Simulation summary

Rb₄TeHI in I4mm was studied in PBEsol, where its directional harmonic mean hole mass ⟨1/mh*⟩⁻¹ equals 1.177 m0, its G_Hill equals 6.58 GPa, its E_Hill equals 16.77 GPa, its elastic stiffness constant C11 equals 21.81 GPa, its elastic stiffness constant C12 equals 4.84 GPa and its elastic stiffness constant C13 equals 8.79 GPa.
ScLiO₂ in P6₃/mmc was studied in DD-r2SCANH, where its calculated band gap equals 6.61 eV.
Within LDA, Cs₂Na₃LiAsP in Pm is found to have a calculated band gap of 0.36 eV.
Within PBEsol, LaCuSb in P6₃/mmc is found to have an electron-phonon resistivity at 300 K of 85.5 micro-ohm cm.
NbWIrCu in Pmm2 was studied in PBEsol, where its Poisson's ratio from the Hill-averaged bulk and shear moduli equals 0.360, its aggregate compressional wave velocity VP equals 5.012 km/s, its isotropic aggregate VS equals 2.345 km/s and its Debye temperature from elastic constants equals 321.6 K.
SnGe5Si2 in Cmm2 was studied in GFN1-xTB (tight binding), where its D(E) averaged from about 0.2 eV below to about 0.2 eV above EF equals 0.043 states/eV per atom.
Ba2LuWO6 in C2/m was studied in HSE06, where its formation energy equals -2.90 eV atom⁻¹.
Ba₂LaTaO₆ in R-3 (+0.8% uniaxial strain parallel to [1-100]) was studied in PBEsol (remark: doubtful: the cells may differ in a second way, such as a distortion that only some of them made, so their differences needn't come from the stated change), where its uniaxial stress σ (positive in tension) equals 0.588 GPa.
Within SCAN, MoP2 in C2/m (on the lattice of NbP2) is found to have a D(E) averaged from about 0.2 eV below to about 0.2 eV above EF of 0.336 states/eV per atom.
Within MACE-MPA-0 (machine-learned potential), Na₂TiWN₄ in I-4 is found to have a formation energy of -0.83 eV atom⁻¹.
Within PET-MAD-S 1.6+D3(BJ) (machine-learned potential), Si₃GeS₆Se₂ in P1 is found to have an average volume per atom of 26.1 Å3/atom.
Within optB88-vdW, MgIn2 in Cmmm (remark: doubtful: it includes the strain energy of another functional's geometry) is found to have a formation energy of -0.05 eV atom⁻¹.
TiCuAl₂ in P4/mmm was studied in PET-OMat-S (machine-learned potential) (remark: without LO-TO splitting), where its highest Γ-point phonon frequency equals 365 cm⁻¹.
When unstrained GaN (zincblende, F-43m) is measured, the static permittivity is 9.3. zinc-blende GaN in F-43m (+1.5% shear strain between [110] and [001]) was studied in r2SCAN, where its static εr equals 10.0.
Within PBEsol, CsScO₂ in R-3m is found to have a lowest optical phonon frequency at Γ (imaginary shown as negative) of 68.53 cm⁻¹, an average high-frequency dielectric constant of 4.620, an isotropic average of the lattice thermal conductivity tensor at 300 K of 5.511 W/(m K), a lattice thermal conductivity perpendicular to the c axis at 300 K of 6.232 W/(m K), a c-axis phonon thermal conductivity κph at T = 300 K of 4.068 W/(m K) and a lattice thermal conductivity (κxx + κyy + κzz)/3 at 300 K with one isotope per element of 5.511 W/(m K).
Ni₂In in Fd-3m was studied in SevenNet-0 (machine-learned potential), where its lowest optical phonon frequency at Γ (imaginary shown as negative) equals 69.06 cm⁻¹.
Within PBEsol, Al3B2N5 in R3m is found to have an average volume per atom of 8.7 Å3/atom.
La₄NiAl₃ in Pmm2 (at the lattice parameters of La₄NiGa₃) was studied in r2SCAN+rVV10, where its D(E) averaged from about 0.2 eV below to about 0.2 eV above EF equals 0.907 states/eV per atom.
LaRh₂In₃ in P6/mmm was studied in PET-OMat-S (machine-learned potential), where its maximum phonon frequency at Γ (simulation cell) equals 235.2 cm⁻¹.
Within HSE06, SrPdCuZn in R3m is found to have an average volume per atom of 22.1 Å3/atom.
MgCu₂SnSeTe₃ in Cm was studied in HSE06, where its calculated Eg (direct) equals 0.939 eV and its directional harmonic mean hole mass ⟨1/mh*⟩⁻¹ equals 0.257 m0.
In₂NP in P3m1 was studied in PET-OMAD-S (machine-learned potential), where its lowest optical phonon frequency at Γ (imaginary shown as negative) equals 30.06 cm⁻¹.
Within r2SCAN, Rb2HfCl2I4 in C2/m is found to have an average volume per atom of 38.6 Å3/atom.
TiMoCN in Pmm2 was studied in MACE-MPA-0 (machine-learned potential), where its G_Hill equals 119.0 GPa, its E_Hill equals 318.5 GPa, its Poisson's ratio from the Hill-averaged bulk and shear moduli equals 0.338, its aggregate compressional wave velocity VP equals 8.346 km/s, its isotropic aggregate VS equals 4.130 km/s and its Debye temperature from elastic constants equals 638.5 K.